Computed values

MgZn2Se3 (Imm2)
functional: LAK
orientationally averaged effective hole mass (harmonic average): 0.409 m_e

CaCdS2O8 (Amm2), -1.2% uniaxial strain along [100]
functional: HSE06@PBE
computed energy band gap: 5.6 eV

PdFe (Pm-3m)
functional: EAM (force field)
remark: not the ground state
arithmetic mean of the Voigt and Reuss shear moduli: 42.67 GPa
VRH Young's modulus: 118.1 GPa
C11: 186.7 GPa
C12: 162.0 GPa
C44: 91.28 GPa

CoAgAl2 (P4/mmm)
functional: PBEsol
remark: without LO-TO splitting
highest-frequency Γ mode without LO–TO splitting: 354 cm^-1

Pt2PdCoSi4 (Pm)
functional: PBEsol
electronic density of states near the Fermi level (within about 0.2 eV): 0.276 states/eV per atom

Mo4S3Se3Te2 (P3m1)
functional: r2SCAN
remark: doubtful
electron effective mass m*: 0.71 m_e

delafossite AgTaN2 (R-3m), -1% biaxial strain in the (0001) plane
functional: MACE-MPA-0 (machine-learned potential)
cell volume per atom: 14 A^3/atom

1T-tin disulfide, +3% shear strain between [11-20] and [1-100]
functional: PBE+D3(BJ)
total energy per atom referenced to zero strain: 2.942 meV atom⁻¹
τ_shear: 1.398 GPa

Mg2ZnO3 (P-3m1), -0.75% biaxial strain in the (0001) plane
functional: PBEsol
ε(0): 13

Sc3GaO6 (R3)
functional: PBE
remark: doubtful
orientationally averaged effective hole mass (harmonic average): 1.278 m_e

SrCaRuTaO6 (F-43m)
functional: PET-OMat-S (machine-learned potential)
frequency of the lowest Γ-point optical mode (negative values denote imaginary frequencies): -157.7 cm^-1

RuAl2 (I4/mmm), +1% biaxial strain in the (001) plane, other dimensions held
functional: MACE-MPA-0 (machine-learned potential)
remark: without LO-TO splitting
highest-frequency Γ mode without LO–TO splitting: 406 cm^-1

WPtO4 (Cmmm)
functional: LAK
electronic density of states near the Fermi level (within about 0.2 eV): 0.374 states/eV per atom

HgMn2O4 (C2/c)
functional: PBE
remark: doubtful
orientationally averaged effective hole mass (harmonic average): 1.591 m_e

tausonite (strontium titanate), -0.5% uniaxial strain along [001]
functional: PET-OMat-S (machine-learned potential)
total energy per atom referenced to zero strain: 0.266 meV atom⁻¹
uniaxial stress (tension positive): -1.379 GPa

Co (Fm-3m), +1.5% uniaxial strain along [111], other dimensions held
functional: WC
total magnetic moment per atom: 1.7 Bohr magnetons per atom
measured: unstrained Co (close-packed cubic, Fm-3m): saturation moment per atom = 1.7 μB

SrHgPBr (Pmm2), +1% uniaxial strain along [010]
functional: PBE+D3(BJ)
remark: doubtful
ε(0): 13

CoAu2Cu (C2/m), at 3 GPa
functional: r2SCAN
electronic density of states near the Fermi level (within about 0.2 eV): 0.479 states/eV per atom
spin polarization near the Fermi level: -49.13 %
highest spin moment of any atom: 2.059 Bohr magnetons

Hf3NbFe8 (P3m1), +0.8% uniaxial strain along [0001]
functional: PBE
unit-cell parameter a: 4.895 Å
lattice constant c: 8.046 Å
crystal density: 10.69 g/cm³
mean distance to the closest neighbouring atom: 2.577 Å
shortest bond length from Hf to its first coordination sphere: 2.840 Å
maximum distance from Hf to its first-shell neighbors: 3.037 Å

GdCo9As2 (I41/amd)
functional: PBE+U
enthalpy of formation: -0.1 eV/atom

ordered Sn0.25Ge0.125Si0.625 (Cmm2)
functional: TPSS
remark: doubtful: the gap is so narrow that the bands may be inverted
electron effective mass m*: 0.33 m_e

ordered InP0.5As0.5 (P3m1), +2% biaxial strain in the (0001) plane
functional: r2SCAN
cell volume per atom: 28 A^3/atom

ordered WSe1.5Te0.5 (P3m1), at 8 GPa
functional: rev-vdW-DF2
cell volume per atom: 19 A^3/atom

L10 NiCu
functional: PBE
enthalpy of formation: 0.0 eV/atom